Crystal & Space group & Method & Remark & Result \\
\hline
AuCu3Ge4 & P2/m, no. 10 & PBEsol & - & mean bond length between the Ge site and its 6 nearest neighbours 2.562 Å \\
KTe2O6 & Fd-3m, no. 227 & PBE & without LO-TO splitting & highest optical phonon frequency at Γ 549 1/cm \\